DFT results

Task: estimate the r2SCAN result for Hf2PbSrO6 (Imm2) (+2% uniaxial strain along [001], other dimensions held).
Answer: lowest Γ-point phonon frequency excluding acoustic modes (imaginary reported as negative) 37.13 cm-1, ⟨ε∞⟩ 4.869 and long-wavelength index of refraction (isotropic average) 2.207

Q: What does MEAM (force field) give for Pt2Mo (Immm)?
A: The lowest Γ-point phonon frequency excluding acoustic modes (imaginary reported as negative) is 84.15 cm-1.